First-principles data

Calculations on In4O3Te3 in P1 with r²SCAN yield a lattice parameter a of 4.181 Å, a unit-cell parameter b of 7.261 Å and a c of 8.031 Å.

With HSE06@PBE, we obtain for AgBi2S3Br (010) in P21/m (4.0 Å thick) a conduction band minimum below the vacuum level of 3.7 eV.